DFT results

formula; system; method; remark; core-level C 1s binding-energy shift (relative to C bonded to 3 H and C in gaseous Si(nPr)(OMe)3) [eV]; initial-state part of the C 1s shift (relative to C bonded to 3 H and C in gaseous Si(nPr)(OMe)3) [eV]; final-state (screening) part of the C 1s shift (relative to C bonded to 3 H and C in gaseous Si(nPr)(OMe)3) [eV]
dried amorphous SiO2, with strained, exposed Si and 1.4 free OH per nm²; C atom (bonded to 3 H and C) of intact adsorbed Si(nPr)(OMe)3, coverage 0.69 per nm²; r2SCAN ΔSCF on r2SCAN+rVV10 geometries; "not checked against measurements; one small patch, and a learned potential made the glass; the surface is metastable, as it has a lower form"; 0.58; 1.13; -0.55